Calculated properties

## tetragonal IrMgSrGe2 in I-4m2, Pb substitutional on Ge (Pb_Ge), site fraction 1/10
r2SCAN+SOC results
remark: doubtful: it includes the strain energy of another functional's geometry
substitution energy: 0.83 eV

## monoclinic LuSbI6 in C2, Br substitutional on I (Br_I) (site 3 of 3), site fraction 1/24
r2SCAN+D3(BJ)-ATM results
substitution energy: -0.43 eV